Crystal	Symmetry	Case	Theory	Remark	Result
LiV2O4	Fd-3m	started as Imma	DFT (PBEsol)	doubtful: it includes the strain energy of another functional's geometry	ΔE relative to P21/m -47.28 meV per atom
tetragonal HfSi5N8	I-4, No. 82	-	DFT (PBEsol)	-	calculated band-gap energy 3.35 eV
trigonal GaBPAs	P3m1, No. 156	ε_biax = -2.4% in the (0001) plane	r2SCAN+D4	-	volume 16.0 Å³ per atom
tetragonal InSc2YN4	I4/mmm, No. 139	-	AM05	-	lowest optical-branch frequency at the BZ center (negative for an imaginary mode) 104.6 cm^-1
monoclinic Mo3VTe2S6	Pm, No. 6	uniaxial [100] strain of +1.6%, laterally clamped	r2SCAN+D3(BJ)	-	mean distance to the closest neighbouring atom 2.440 Å; shortest S nearest-neighbour distance 2.319 Å; first-shell S bond distance (max.) 2.589 Å
BiSbTe3	-	ultrathin sheet, both in-plane lattice constants changed by +0.75%	DFT (PBEsol)	-	strain energy 0.808 meV per atom; avg. in-plane σ2D (tension > 0) 0.543 N/m
cubic BiZrCaKO6	F-43m, No. 216	in the unit cell of KCaZrNbO6	r2SCAN meta-GGA	doubtful	mh* (harmonic average over directions) 1.343 m_0
ZnSiO3	Ibam	started as Ibam	SevenNet-0 (machine-learned potential)	-	Hill shear modulus 28.88 GPa; Young's modulus E in the Hill approximation 80.23 GPa; Hill-averaged Poisson ratio 0.389; polycrystalline longitudinal elastic wave velocity vl 6.994 km s⁻¹; speed of sound (shear waves, polycrystal) 2.979 km s⁻¹; θD from the mean sound velocity 411.7 K